Relaxed structures from a DFT study of N on As's site at the As core of the 90° Shockley partial in GaAs (F-43m)

They can include metastable forms and reference structures, such as a clean host or a free molecule. Learned potentials proposed many of the starting structures, and made any amorphous part.

The defect in the dipole's cell (As287Ga288N, charge -2), relaxed in r2SCAN:
576
Lattice="19.6274 -19.6999 0.0151 21.968 19.6999 -0.0305 0 0 16.0337" pbc="T T T"
As 10.974 -10.284 0.007
As 17.965 -10.258 0.005
As 24.881 -10.227 0.005
Ga 20.286 -9.436 0.006
As 20.324 -6.979 0.012
As 27.209 -6.975 0.015
Ga 22.643 -6.15 0.012
Ga 29.51 -6.168 0.034
Ga 8.597 -6.123 0.009
Ga 15.7 -6.147 0.001
As 8.504 -3.664 0.011
As 15.83 -3.689 0
As 22.761 -3.697 0.02
As 29.573 -3.728 0.041
Ga 3.811 -2.869 0.003
Ga 18.192 -2.872 0.011
Ga 25.081 -2.86 0.01
As 18.533 -0.427 0.012
As 25.405 -0.42 0.01
Ga 1.102 0.412 0.005
Ga 20.858 0.415 0.002
As 28.128 2.807 0.006
As 21.143 2.865 0.01
As 14.358 3.003 -0.004
Ga 30.552 3.476 0.03
Ga 23.48 3.695 0.009
Ga 16.642 3.751 0.007
As 30.603 6.01 -0.006
As 16.711 6.187 0.007
As 23.585 6.154 0.005
Ga 19.007 6.988 0.002
Ga 25.917 6.967 0.007
As 12.129 9.43 -0.014
As 19.024 9.435 -0.002
As 25.949 9.431 -0.004
Ga 14.418 10.248 0.007
Ga 28.279 10.245 -0.001
Ga 21.322 10.261 -0.009
As 14.381 12.693 0.024
As 21.282 12.716 -0.021
As 28.25 12.714 -0.016
Ga 23.584 13.54 -0.022
As 3.447 -0.417 0.068
Ga 7.909 0.4 0.054
Ga 31.866 -2.929 0.208
Ga 13.889 0.619 0.276
As 32.391 -0.545 0.589
Ga 11.644 0.612 1.306
As 34.648 -0.624 1.719
Ga 12.177 -6.058 1.939
As 12.241 -3.572 1.851
Ga 39.247 0.419 1.928
As 10.968 2.935 1.897
Ga 8.702 7.02 1.949
As 16.966 -16.824 1.983
Ga 19.271 -15.992 1.998
As 19.163 -13.538 2.003
As 26.044 -13.502 1.989
Ga 14.457 -12.76 2.003
Ga 21.469 -12.716 2.006
As 14.462 -10.273 2.002
As 21.438 -10.261 2.009
As 28.305 -10.251 1.995
Ga 30.615 -9.495 2.008
Ga 9.817 -9.409 2.015
Ga 16.796 -9.44 2.011
Ga 23.74 -9.428 2.013
As 30.607 -7.074 2.016
As 16.838 -6.971 2.021
As 23.77 -6.979 2.016
As 9.829 -6.911 2.008
Ga 19.177 -6.156 2.019
Ga 26.076 -6.163 2.015
As 5.028 -3.676 2.015
As 19.303 -3.696 2.031
As 26.165 -3.713 2.019
Ga 35.089 -3.026 1.984
Ga 21.643 -2.862 2.022
Ga 28.471 -2.913 2.03
Ga 14.686 -2.811 1.984
As 28.724 -0.461 1.988
As 21.935 -0.412 2.029
Ga 17.504 0.408 2.046
Ga 24.277 0.424 1.999
As 4.236 2.872 1.992
As 17.716 2.867 2.014
As 24.626 2.87 2.017
Ga 34.118 3.544 1.982
Ga 20.023 3.691 2.018
Ga 27.004 3.665 2.019
Ga 6.489 3.757 1.958
Ga 13.211 3.826 1.973
As 20.131 6.148 2.009
As 27.085 6.133 2.011
As 34.091 6.053 1.979
As 13.267 6.246 2.004
Ga 29.447 6.895 2.01
Ga 15.571 6.997 2.006
Ga 22.441 6.979 2.009
As 15.573 9.435 2.007
As 22.474 9.439 1.999
As 29.469 9.397 1.996
Ga 17.868 10.241 2.001
Ga 24.79 10.265 1.998
As 17.828 12.686 1.988
As 24.763 12.727 1.986
Ga 20.111 13.524 1.98
Ga 27.083 13.56 1.992
As 20.002 15.977 1.957
Ga 22.28 16.814 1.961
As 21.944 19.27 1.96
Ga 32.891 -6.286 2.098
Ga 7.347 -2.794 2.057
As 15.211 -0.4 2.068
Ga 4.647 0.423 2.056
As 31.689 2.716 2.111
As 32.847 -3.869 2.203
As 7.032 -0.339 2.199
Ga 31.023 0.306 2.395
As 11.755 -0.361 3.636
Ga 35.685 0.393 3.813
Ga 11.193 -2.752 3.912
As 38.077 -0.433 3.884
Ga 9.855 3.807 3.926
As 9.844 6.238 3.946
As 20.432 -16.826 4.002
Ga 22.724 -15.996 4.013
As 15.67 -13.552 4.002
As 22.615 -13.545 4.011
Ga 17.992 -12.724 4.007
Ga 24.906 -12.718 4.009
As 10.98 -10.273 4.017
As 17.969 -10.264 4.011
As 24.864 -10.273 4.014
Ga 27.16 -9.47 4.006
Ga 13.302 -9.396 3.999
Ga 20.289 -9.442 4.014
As 20.328 -6.984 4.018
As 27.159 -7.04 4.019
As 13.323 -6.904 3.981
Ga 29.47 -6.323 4.021
Ga 22.644 -6.152 4.019
Ga 15.68 -6.113 4.023
Ga 8.675 -6.012 4.019
As 29.452 -3.914 4.019
As 36.239 -3.773 3.998
As 22.762 -3.698 4.024
As 15.777 -3.645 4.038
As 8.7 -3.5 4.025
Ga 3.785 -2.881 4.005
Ga 18.162 -2.852 4.034
Ga 25.081 -2.874 4.022
As 3.439 -0.424 4.004
As 25.34 -0.422 4.022
Ga 1.117 0.417 3.972
Ga 27.65 0.387 3.967
As 28.145 2.82 4.045
As 35.407 2.841 3.962
As 14.282 2.874 3.963
As 21.153 2.868 4.025
As 7.571 3 3.988
Ga 16.579 3.686 4.009
Ga 23.488 3.699 4.022
Ga 37.739 3.686 3.954
As 16.677 6.144 4.011
As 23.598 6.162 4.013
Ga 32.937 6.929 3.993
Ga 12.135 7.024 4.009
Ga 18.981 6.957 4.009
Ga 25.933 6.982 4.012
As 12.128 9.448 4.015
As 19.01 9.409 4.001
As 25.972 9.452 4.001
Ga 14.441 10.195 4.03
Ga 21.308 10.247 4
Ga 28.31 10.274 3.998
As 21.271 12.703 3.985
As 28.311 12.767 3.988
Ga 16.688 13.481 4.001
Ga 23.572 13.529 3.985
As 23.457 15.984 3.968
Ga 18.85 16.816 3.955
As 18.512 -0.407 4.1
Ga 14.054 0.398 4.055
Ga 20.859 0.417 4.064
Ga 30.571 3.585 4.103
As 30.597 6.076 4.057
As 14.425 12.617 4.056
Ga 31.671 -3.051 4.212
Ga 8.07 0.61 4.287
As 31.144 -0.655 4.742
Ga 10.307 0.602 5.329
As 28.874 -0.617 5.828
As 34.804 -0.488 5.871
Ga 39.251 0.414 5.897
As 10.937 2.927 5.909
As 21.979 19.283 5.947
As 16.953 -16.83 5.995
Ga 19.263 -16.001 6.007
As 19.158 -13.544 6.014
As 26.042 -13.5 6.028
Ga 14.503 -12.711 6.008
Ga 21.466 -12.723 6.018
As 21.432 -10.266 6.021
As 28.308 -10.253 6.01
As 14.484 -10.241 6
Ga 30.611 -9.472 6.038
Ga 9.819 -9.406 6.023
Ga 16.815 -9.427 6.014
Ga 23.735 -9.438 6.017
As 16.857 -6.966 6.013
As 23.761 -6.989 6.026
As 30.604 -7.047 6.049
As 9.829 -6.91 6.023
Ga 19.192 -6.152 6.023
Ga 26.068 -6.193 6.027
Ga 12.175 -6.058 6.006
As 5.001 -3.705 6.002
As 19.322 -3.696 6.024
As 26.137 -3.749 6.036
As 12.229 -3.568 6.006
Ga 28.442 -3.021 6.018
Ga 35.084 -2.951 5.984
Ga 21.663 -2.864 6.034
Ga 7.306 -2.814 6.007
Ga 4.465 0.412 6.044
As 4.229 2.877 6.006
As 17.692 2.867 6.023
As 24.628 2.877 6.034
Ga 13.228 3.72 5.978
Ga 20.013 3.684 6.023
Ga 26.992 3.682 6.028
Ga 34.234 3.671 6.013
Ga 6.494 3.759 6.017
As 20.122 6.144 6.017
As 27.082 6.148 6.024
As 34.153 6.139 5.996
As 13.253 6.17 6
Ga 29.433 6.94 6.047
Ga 8.707 7.01 5.969
Ga 15.554 6.961 6.021
Ga 22.436 6.972 6.014
As 15.573 9.401 6.035
As 22.469 9.431 6.005
As 29.462 9.426 6.017
Ga 17.869 10.217 6.006
Ga 24.785 10.253 6.003
As 17.843 12.66 5.992
As 24.752 12.713 5.99
Ga 20.118 13.526 5.988
Ga 27.069 13.538 5.984
As 20.013 15.983 5.963
Ga 22.291 16.823 5.971
Ga 32.907 -6.3 6.072
As 32.878 -3.877 6.127
Ga 14.641 -2.782 6.065
As 6.748 -0.402 6.09
As 21.999 -0.418 6.052
Ga 17.324 0.42 6.095
Ga 24.329 0.429 6.056
As 31.912 2.804 6.121
As 14.928 -0.33 6.21
Ga 32.573 0.42 6.385
As 10.197 -0.386 7.638
Ga 35.938 0.38 7.84
Ga 10.813 -2.775 7.912
As 38.237 -0.441 7.936
Ga 9.87 3.779 7.93
As 20.428 -16.827 8.015
Ga 22.718 -15.995 8.02
As 15.678 -13.538 8.016
As 22.623 -13.536 8.023
Ga 17.998 -12.713 8.022
Ga 24.905 -12.671 8.019
As 10.982 -10.267 8.03
As 17.971 -10.251 8.024
As 24.882 -10.228 8.024
Ga 13.313 -9.424 8.01
Ga 20.292 -9.431 8.027
Ga 27.187 -9.419 8.015
As 20.333 -6.972 8.032
As 27.211 -6.975 8.032
As 13.356 -6.948 7.989
Ga 8.597 -6.121 8.027
Ga 15.706 -6.141 8.021
Ga 22.653 -6.145 8.036
As 36.246 -3.803 7.966
As 8.503 -3.662 8.028
As 15.836 -3.684 8.02
As 22.781 -3.687 8.041
Ga 3.811 -2.869 8.02
Ga 18.2 -2.867 8.034
Ga 25.11 -2.859 8.047
As 18.547 -0.422 8.038
As 25.55 -0.422 7.996
Ga 1.104 0.413 8.024
Ga 20.88 0.415 8.042
Ga 27.965 0.399 8.018
As 28.2 2.844 8.011
As 35.439 2.815 8.001
As 7.626 2.883 7.998
As 21.146 2.867 8.031
As 14.356 3.004 8.015
Ga 23.481 3.697 8.035
Ga 37.745 3.7 7.987
Ga 16.639 3.754 8.028
As 30.613 6.056 8.045
As 9.838 6.215 7.969
As 16.708 6.19 8.029
As 23.585 6.156 8.024
Ga 32.938 6.936 8.009
Ga 12.135 6.998 8.003
Ga 19.004 6.99 8.021
Ga 25.918 6.966 8.028
As 12.129 9.43 8.019
As 19.023 9.435 8.017
As 25.949 9.43 8.013
Ga 14.43 10.213 8.041
Ga 21.321 10.262 8.009
Ga 28.275 10.253 8.016
As 21.282 12.717 7.997
As 28.248 12.719 8
Ga 16.692 13.46 7.989
Ga 23.584 13.541 7.995
As 23.475 15.997 7.981
Ga 18.858 16.795 7.97
Ga 29.518 -6.174 8.051
As 29.578 -3.724 8.059
As 3.448 -0.417 8.086
Ga 7.905 0.4 8.072
Ga 30.621 3.546 8.12
As 14.407 12.646 8.073
Ga 31.912 -3.03 8.187
Ga 13.885 0.621 8.295
As 32.466 -0.642 8.625
Ga 11.64 0.612 9.324
As 34.741 -0.637 9.698
As 12.241 -3.57 9.868
As 10.966 2.936 9.916
As 16.978 -16.823 10.011
Ga 19.28 -15.988 10.021
As 19.169 -13.534 10.024
As 26.047 -13.494 10.009
Ga 14.463 -12.759 10.022
Ga 21.475 -12.71 10.026
As 14.466 -10.272 10.02
As 21.446 -10.255 10.029
As 28.31 -10.235 10.017
Ga 30.613 -9.463 10.035
Ga 9.818 -9.401 10.037
Ga 16.8 -9.437 10.03
Ga 23.749 -9.418 10.033
As 16.845 -6.966 10.039
As 23.786 -6.969 10.038
As 9.83 -6.905 10.027
Ga 12.178 -6.054 9.958
Ga 19.185 -6.15 10.039
Ga 26.093 -6.146 10.039
As 5.026 -3.673 10.034
As 19.321 -3.689 10.049
As 26.199 -3.698 10.049
Ga 35.115 -3.051 9.978
Ga 21.667 -2.854 10.047
Ga 14.686 -2.81 10.002
As 22.018 -0.41 10.04
Ga 24.404 0.411 10.03
Ga 39.266 0.423 9.969
As 4.237 2.876 10.011
As 17.716 2.869 10.031
As 24.648 2.866 10.027
Ga 34.124 3.534 10.015
Ga 27.024 3.647 10.046
Ga 20.022 3.696 10.035
Ga 6.49 3.763 9.977
Ga 13.209 3.827 9.992
As 34.101 6.049 9.999
As 27.093 6.125 10.023
As 13.268 6.246 10.025
As 20.129 6.152 10.026
Ga 29.44 6.931 10.038
Ga 8.704 7.032 9.97
Ga 15.572 6.995 10.034
Ga 22.439 6.982 10.027
As 15.577 9.43 10.046
As 22.473 9.442 10.016
As 29.464 9.422 10.017
Ga 17.87 10.241 10.021
Ga 24.789 10.267 10.015
As 17.832 12.685 10.011
As 24.762 12.729 10.004
Ga 20.115 13.522 10.001
Ga 27.081 13.563 10.009
As 20.007 15.974 9.982
Ga 22.283 16.814 9.984
As 21.957 19.272 9.989
As 30.605 -7.033 10.054
Ga 32.897 -6.271 10.116
Ga 28.51 -2.895 10.083
Ga 7.345 -2.793 10.075
As 28.884 -0.464 10.095
As 15.209 -0.398 10.084
Ga 4.646 0.425 10.076
Ga 17.501 0.41 10.061
As 32.869 -3.854 10.23
As 7.03 -0.337 10.217
As 31.728 2.648 10.162
Ga 31.235 0.157 10.568
As 11.754 -0.361 11.653
Ga 11.192 -2.752 11.929
As 38.07 -0.438 11.91
Ga 35.664 0.358 11.87
Ga 9.856 3.812 11.944
As 20.44 -16.821 12.025
Ga 22.732 -15.986 12.033
As 15.668 -13.559 12.021
As 22.627 -13.531 12.03
Ga 17.99 -12.725 12.026
Ga 24.919 -12.694 12.028
As 10.982 -10.277 12.034
As 17.971 -10.264 12.029
As 24.89 -10.241 12.032
Ga 13.301 -9.398 12.016
Ga 20.292 -9.437 12.032
Ga 27.187 -9.411 12.026
As 20.339 -6.98 12.036
As 27.214 -6.967 12.041
As 13.324 -6.906 11.997
Ga 15.68 -6.113 12.04
Ga 22.657 -6.141 12.041
Ga 8.674 -6.009 12.038
As 36.234 -3.77 12.021
As 22.793 -3.688 12.045
As 8.7 -3.498 12.042
Ga 3.784 -2.879 12.026
Ga 18.165 -2.851 12.045
As 3.441 -0.422 12.027
Ga 1.121 0.421 12.002
As 35.415 2.814 11.983
As 14.283 2.873 11.98
As 21.158 2.867 12.033
As 7.573 3.004 12.006
Ga 16.579 3.686 12.027
Ga 23.496 3.693 12.034
Ga 37.738 3.679 11.978
As 16.68 6.142 12.034
As 9.846 6.245 11.964
As 23.599 6.158 12.024
Ga 32.936 6.923 12.009
Ga 12.136 7.035 12.025
Ga 18.982 6.96 12.028
Ga 25.933 6.977 12.023
As 19.011 9.412 12.022
As 12.128 9.461 12.033
As 25.972 9.45 12.014
Ga 21.309 10.248 12.019
Ga 28.306 10.285 12.019
As 21.271 12.704 12.007
As 28.309 12.775 12.007
Ga 16.684 13.488 12.02
Ga 23.572 13.53 12.005
As 23.456 15.985 11.991
Ga 18.845 16.813 11.978
Ga 29.517 -6.155 12.053
As 29.584 -3.719 12.082
As 15.78 -3.645 12.052
Ga 25.12 -2.854 12.064
Ga 31.79 -2.642 12.141
N 31.863 -0.741 12.101
As 18.524 -0.408 12.103
As 25.472 -0.415 12.064
Ga 14.052 0.397 12.07
Ga 20.878 0.414 12.057
As 28.161 2.821 12.066
Ga 30.562 3.599 12.097
As 30.597 6.086 12.058
Ga 14.434 10.224 12.057
As 14.411 12.652 12.091
Ga 27.854 0.352 12.17
Ga 8.07 0.614 12.304
Ga 10.308 0.604 13.345
Ga 32.277 0.189 13.675
As 34.691 -0.504 13.905
Ga 39.23 0.409 13.928
As 10.939 2.929 13.924
As 16.952 -16.831 14.016
Ga 19.263 -15.999 14.026
As 19.16 -13.541 14.032
As 26.047 -13.492 14.044
Ga 14.474 -12.745 14.023
Ga 21.469 -12.715 14.035
As 14.47 -10.265 14.015
As 21.441 -10.258 14.037
As 28.314 -10.237 14.026
Ga 9.817 -9.409 14.037
Ga 16.803 -9.441 14.029
Ga 23.746 -9.418 14.033
Ga 30.611 -9.442 14.047
As 16.85 -6.976 14.028
As 23.785 -6.968 14.044
As 9.828 -6.913 14.038
Ga 19.186 -6.158 14.036
Ga 12.174 -6.06 14.021
Ga 26.095 -6.139 14.046
As 5.002 -3.704 14.021
As 19.318 -3.702 14.036
As 12.228 -3.57 14.021
Ga 21.659 -2.867 14.041
Ga 35.064 -2.941 14.006
Ga 7.306 -2.813 14.025
As 21.988 -0.421 14.049
Ga 24.318 0.419 14.039
As 31.835 2.651 14.035
As 4.234 2.881 14.024
As 17.695 2.863 14.037
As 24.626 2.871 14.043
Ga 34.165 3.582 14.006
Ga 13.23 3.721 13.992
Ga 20.016 3.681 14.033
Ga 26.991 3.685 14.043
Ga 6.498 3.766 14.034
As 20.125 6.142 14.031
As 34.121 6.077 14.007
As 13.255 6.171 14.012
As 27.078 6.15 14.036
Ga 8.71 7.024 13.983
Ga 15.553 6.969 14.038
Ga 22.439 6.969 14.028
As 22.471 9.429 14.021
As 29.461 9.425 14.03
Ga 17.868 10.226 14.025
Ga 24.787 10.251 14.018
As 17.836 12.669 14.015
As 24.753 12.711 14.007
Ga 20.112 13.528 14.008
Ga 27.069 13.539 14.005
As 20.003 15.985 13.99
Ga 22.283 16.824 13.993
As 21.965 19.284 13.97
As 30.6 -7.012 14.059
Ga 32.866 -6.173 14.07
As 26.212 -3.697 14.065
As 32.809 -3.728 14.116
Ga 14.641 -2.783 14.078
Ga 28.505 -2.808 14.069
As 29.118 -0.457 14.1
As 6.751 -0.401 14.107
Ga 4.47 0.415 14.064
Ga 17.326 0.417 14.099
Ga 29.43 6.938 14.052
As 15.571 9.412 14.052
As 14.93 -0.332 14.221
As 10.2 -0.386 15.654
Ga 10.815 -2.776 15.928
As 38.166 -0.437 15.946
Ga 27.772 0.35 15.929
Ga 35.834 0.366 15.868
Ga 9.872 3.781 15.944
As 20.428 -16.827 16.031
Ga 22.718 -15.994 16.037
As 15.666 -13.547 16.03
As 22.623 -13.536 16.038
Ga 17.988 -12.719 16.036
Ga 24.904 -12.67 16.035
Ga 13.305 -9.436 16.022
Ga 27.185 -9.417 16.031
As 13.351 -6.957 16.003
As 36.218 -3.79 15.997
As 35.408 2.808 16.006
As 7.629 2.884 16.014
Ga 37.72 3.692 15.996
As 9.84 6.216 15.981
Ga 32.922 6.913 16.011
Ga 12.138 6.999 16.011
Ga 16.677 13.475 16.009
As 23.475 15.996 15.996
Ga 18.833 16.804 15.99
